Simulation summary

Crystal	System	Theory	Remark	Result
CF₂C(O)CC(CF₃)O* dissociating to CF₃C(O)CC(CF)O* + F* on Al/Cu-terminated θ-CuAl₂(101)	-	RPBE//rev-vdW-DF2	the surface itself rearranges	activation energy (Ea) relative to the adsorbed reactant state 0.59 eV
amorphous oxide with a metal composition of In:Ga:Zn = 3:1:2	O atom (of a hydroxyl; neighbours Zn at 1.92 Å (which has 4 O), Zn at 2.03 Å (5 O), Zn at 2.15 Å (4 O); H at 0.973 Å; 0.97 Å from the defect) at interstitial H (charge +1; as a hydroxyl; nearest metals Zn at 2.4 Å, Zn at 2.5 Å, Zn at 2.7 Å, Zn at 2.8 Å and Ga at 3.1 Å), broadened by 1 eV, energy scale aligned to the experimental peak of ZnO	LAK with a full core hole on r2SCAN geometries	such values missed their lab check; a learned potential made the glass	oxygen K-edge photoabsorption onset (defined by σ reaching 0.25 Mb) 534.17 eV; center of gravity of the O K-edge absorption from 528 to 548 eV 539.31 eV; location of the 1st of 2 maxima in the O K-edge absorption cross-section 536.9 eV; energy of the 2nd of 2 maxima in the oxygen K-edge X-ray absorption spectrum 541.0 eV